Computed values

According to AM05, Sr substituting for La in BaLa2ZnS5 in I4/mcm (1 in 8) (remark: doubtful: it includes the strain energy of another functional's geometry) has a substitution energy of 2.01 eV.

At the HSE06 level, Bi_V in B-vanadium pentoxide in C2/c (sublattice concentration 1/8) (remark: doubtful: it includes the strain energy of another functional's geometry) shows a substitution energy of 6.27 eV.